DFT results

crystal  symmetry  functional  result  experimental value
TiFeP  Pnma  r2SCAN  density 5.93 g/cc; energy relative to competing phases 16 meV atom⁻¹; cohesive energy 5.23 eV atom⁻¹; Fermi-level density of states 0.57 per eV per atom  -
Na₃In₂Sn  I4₁/amd, tetragonal  r2SCAN  density 4.53 g/cc; energy relative to competing phases 64 meV atom⁻¹; cohesive energy 2.08 eV atom⁻¹; Fermi-level density of states 0.43 per eV per atom  -
RbBS2  R-3c  r2SCAN+rVV10  density 2.51 g/cc; energy relative to competing phases -39 meV atom⁻¹; cohesive energy 4.34 eV atom⁻¹  -
Heusler Ni₂MnSb  -  r2SCAN  density 8.91 g/cc; energy relative to competing phases 109 meV atom⁻¹; cohesive energy 3.96 eV atom⁻¹; Fermi-level density of states 0.51 per eV per atom  -
Sc₃Mg₂Tc  P-3m1, trigonal  revTPSS  density 3.90 g/cc; Fermi-level density of states 0.85 per eV per atom  -
K₃Al₂(PO₄)₃  Pna2₁, orthorhombic  r2SCAN+rVV10  density 2.51 g/cc; energy relative to competing phases 7 meV atom⁻¹; cohesive energy 5.50 eV atom⁻¹  -
Rh₄Zn₃Sn  Im-3m, cubic  r2SCAN  density 10.68 g/cc; energy relative to competing phases 13 meV atom⁻¹; cohesive energy 4.19 eV atom⁻¹; Fermi-level density of states 0.31 per eV per atom  -
Bi₆ZrO₁₂  R-3, rhombohedral  r2SCAN  density 8.78 g/cc; energy relative to competing phases 91 meV atom⁻¹; cohesive energy 4.34 eV atom⁻¹; Fermi-level density of states 0.37 per eV per atom  -
Zr₂Ni₆Cu  C2/m, monoclinic  r2SCAN  density 8.64 g/cc; energy relative to competing phases 29 meV atom⁻¹; cohesive energy 5.16 eV atom⁻¹; Fermi-level density of states 0.69 per eV per atom  -
MgNiIn₄  P4/mmm, tetragonal  r2SCAN+rVV10  density 6.55 g/cc; energy relative to competing phases 77 meV atom⁻¹; cohesive energy 2.96 eV atom⁻¹; Fermi-level density of states 0.35 per eV per atom  -
CeZr₇O₁₆  P-4m2, tetragonal  r2SCAN  density 6.19 g/cc; energy relative to competing phases 40 meV atom⁻¹; cohesive energy 7.42 eV atom⁻¹  -
La₄SiO₂  R-3m, rhombohedral  r2SCAN  density 6.03 g/cc; energy relative to competing phases 241 meV atom⁻¹; cohesive energy 5.49 eV atom⁻¹; Fermi-level density of states 0.42 per eV per atom  -
Nd₆NpO₁₂  R-3, rhombohedral  r2SCAN  density 7.19 g/cc; energy relative to competing phases -87 meV atom⁻¹  -
Sc₆Te₂S  P2₁/c, monoclinic  r2SCAN  density 4.53 g/cc; energy relative to competing phases 61 meV atom⁻¹; cohesive energy 4.55 eV atom⁻¹; Fermi-level density of states 0.76 per eV per atom  -
Sr₄Ir₃C₅  C2/m, monoclinic  r2SCAN  density 7.15 g/cc; energy relative to competing phases 24 meV atom⁻¹; cohesive energy 5.78 eV atom⁻¹; Fermi-level density of states 0.37 per eV per atom  -
cubic Laves phase yttrium dialuminide  -  r2SCAN  density 3.92 g/cc; energy relative to competing phases -93 meV atom⁻¹; cohesive energy 4.35 eV atom⁻¹; Fermi-level density of states 0.60 per eV per atom  density = 3.933 g/cm³ (X-ray density)
Sc₅MoN₆  C2/m, monoclinic  r2SCAN  density 5.06 g/cc; energy relative to competing phases 9 meV atom⁻¹; cohesive energy 6.45 eV atom⁻¹; Fermi-level density of states 0.12 per eV per atom  -
chalcopyrite MgSnAs₂  I-42d, tetragonal  r2SCAN  density 4.40 g/cc; energy relative to competing phases -40 meV atom⁻¹; cohesive energy 3.09 eV atom⁻¹  -
Sc₅GeTe₅  C2/m, monoclinic  r2SCAN+rVV10  density 5.39 g/cc; energy relative to competing phases 17 meV atom⁻¹; cohesive energy 4.78 eV atom⁻¹; Fermi-level density of states 0.27 per eV per atom  -
KNa₂BaFeTi₃Si₄O₁₈  P1, triclinic  r2SCAN+U  density 3.59 g/cc; energy relative to competing phases 9 meV atom⁻¹  -
Mg3CdSe4  Pmn21  r2SCAN+rVV10  density 3.91 g/cc; energy relative to competing phases 15 meV atom⁻¹; cohesive energy 3.47 eV atom⁻¹  -
Ba₃In₂O₅F₂  I4/mmm, tetragonal  r2SCAN  density 6.29 g/cc; energy relative to competing phases 10 meV atom⁻¹; cohesive energy 5.03 eV atom⁻¹  -
Ag₃TeSe₄  Cmmm, orthorhombic  PBEsol  density 7.50 g/cc; energy relative to competing phases 14 meV atom⁻¹; Fermi-level density of states 0.47 per eV per atom  -
Y₄IrTe  Pnma, orthorhombic  r2SCAN  density 7.01 g/cc; energy relative to competing phases 21 meV atom⁻¹; cohesive energy 5.23 eV atom⁻¹; Fermi-level density of states 0.68 per eV per atom  -